Simulation summary

crystal  space group  case  functional  remark  result
ScTe  P6$_{3}$/mmc, No. 194  substitutional Sn on the Sc site, Sn doping level: 25%  GGA-PBEsol  -  density of states within about 0.4 eV of the Fermi energy 0.640 states/eV per atom
YSc$_{2}$Zn  P4mm, No. 99  -  r²SCAN  -  density of states within about 0.4 eV of the Fermi energy 1.283 states/eV per atom
Y$_{2}$Cr$_{2}$CoAl  C2/m, No. 12  -  GGA-PBEsol  -  E$_{f}$ 0.03 eV atom⁻¹
Sc$_{2}$InAlC  P4/mmm, No. 123  substitutional Zn on the In site, Zn doping level: 12.5%  HSEsol  -  density of states within about 0.4 eV of the Fermi energy 0.198 states/eV per atom
LiYB$_{4}$H$_{16}$  P$\bar{4}$2m, No. 111  neutral interstitial F, simulation box of 44 atoms  r²SCAN  -  calculated largest energy gap near the Fermi level 5.797 eV; calculated occupied-unoccupied gap 0.135 eV
Mg$_{3}$S$_{2}$Se  Cc, No. 9  -  SCAN+rVV10  -  volume 23.4 Å3/atom
ScBi$_{2}$S$_{4}$Br  C2/m, No. 12  neutral Bi vacancy, 48-atom host supercell, chemical potentials taken from the elemental phases  DFT-LDA  doubtful: it includes the strain energy of another functional's geometry  formation energy 4.14 eV
Sc4AgCu2Zn  R-3m  neutral Ag vacancy, 32-atom cell  r²SCAN  -  density of states within about 0.4 eV of the Fermi energy 0.781 states/eV per atom